First-principles data

1. tetragonal BaCa₄Pd₅ (space group P4/mmm): r²SCAN electronic density of states at the Fermi level N(E_F) 0.28 per eV per atom